Computed values

cleavage of the Si–N bond in the silicon nitride model cluster Si(OH)$_{3}$-NHSiH$_{3}$ by aqueous OH⁻ in the presence of N(CH$_{3}$)$_{4}$⁺, 3 further explicit waters, etchant at 1 mol/L, its parts already together, associative path
functional: B3LYP-D4/C-PCM
remark: this method missed its lab check; ωB97M-V's Si-N barriers are far below those from measured etch rates
Gibbs energy change at 25 °C on going from the structure at the foot of the ωB97M-V barrier to the one at its top: 82.2 kJ/mol

the aqueous cleavage of the Si-N bond of Si(OH)3-NHSi(CH3)3 (a cluster model of SiCN) by F⁻, 3 further explicit waters, etchant at 1 mol/L, associative path
functional: B3LYP-D4/C-PCM
remark: this method missed its lab check; ωB97M-V's Si-N barriers are far below those from measured etch rates
Gibbs energy change at 25 °C on going from the structure at the foot of the ωB97M-V barrier to the one at its top: 82.0 kJ/mol

splitting of Si(CH$_{3}$)$_{3}$-OSi(CH$_{3}$)$_{3}$ at its Si-O bond by OH⁻ dissolved in water, 3 further explicit waters, etchant at 1 mol/L, associative path
functional: B3LYP-D4/C-PCM
remark: this method missed its lab check
Gibbs energy change at 25 °C on going from the structure at the foot of the ωB97M-V barrier to the one at its top: 105.2 kJ/mol

aqueous cleavage of the Ge-Si bond of GeH-Si at a corner of a ten-atom cage cut from silicon and capped with H, as on a (111) face, with Si elsewhere (a cluster model of SiGe) by water, 3 further explicit waters, in pure water, direct path with no adduct
functional: B3LYP-D4/C-PCM
remark: this method missed its lab check; ωB97M-V's barriers for Ge and SiGe are far above those from measured etch rates
Gibbs energy change at 25 °C on going from the structure at the foot of the ωB97M-V barrier to the one at its top: 203.8 kJ/mol

aqueous cleavage of the Si-O bond of SiF3-OSi(CH3)3 (a cluster model of a silylated oxide or low-k film) by F⁻, 3 further explicit waters, etchant at 1 mol/L, associative path
functional: B3LYP-D4/C-PCM
remark: this method missed its lab check
Gibbs energy change at 25 °C on going from the structure at the foot of the ωB97M-V barrier to the one at its top: 42.6 kJ/mol

aqueous cleavage of the Si-B bond of Si(OH)3-BH3⁻ (a cluster model of boron-doped silicon) by water, 3 further explicit waters, in pure water, direct path with no adduct
functional: B3LYP-D4/C-PCM
remark: this method missed its lab check
Gibbs energy change at 25 °C on going from the structure at the foot of the ωB97M-V barrier to the one at its top: 121.4 kJ/mol

aqueous Al-O scission with H$_{2}$O$_{2}$ as the etching species (no O-O cleavage, Al(OH)$_{2}$(H$_{2}$O)-OAl(OH)$_{2}$(H$_{2}$O) cluster for Al$_{2}$O$_{3}$), 3 further explicit waters, etchant at 1 mol/L, a path on which the metal first binds the new group
functional: B3LYP-D4/C-PCM
remark: this method missed its lab check; the metal has fewer neighbors than in many solids, so may react far more easily than its film; the metal may hold too few waters; ωB97M-V's barriers on metals are below measured ones; forms with a further bridge, which can be much lower, were left out
Gibbs energy change at 25 °C on going from the structure at the foot of the ωB97M-V barrier to the one at its top: 45.4 kJ/mol

the aqueous cleavage of the Si-Si bond of Si(OSiH3)2(SiH3)-SiH3 (a cluster model of silicon under its native oxide) by HF2⁻, 3 further explicit waters, etchant at 1 mol/L, associative path
functional: B3LYP-D4/C-PCM
remark: this method missed its lab check; B3LYP-D4 and ωB97M-V disagree, so the saddle may be misplaced
Gibbs energy change at 25 °C on going from the structure at the foot of the ωB97M-V barrier to the one at its top: 90.4 kJ/mol